According to LAK ΔSCF on r²SCAN geometries, a random atom in low-density a-InGaZnO$_4$ model with ρ = 4.75 g·cm⁻³ (defect-free) (remark: not checked against measurements; a learned potential made the glass) has an avg. ΔBE(Ga 2p) (16 sites, vs. mean Ga BE of the defect-free film) of -0.18 eV, a Ga 2p chemical shift with respect to the average Ga 2p binding energy in the defect-free film, lowest of 16 sites of -0.67 eV, a Ga 2p core-level binding energy shift relative to the Ga average in the defect-free film (maximum over 16 sites) of 0.33 eV, a site-to-site variation (1σ) in the Ga 2p core-level shift across 16 sites of 0.27 eV, an avg. ΔBE(In 3d) (16 sites, vs. mean In BE of the defect-free film) of -0.10 eV and an In 3d chemical shift with respect to the average In 3d binding energy in the defect-free film, lowest of 16 sites of -0.51 eV.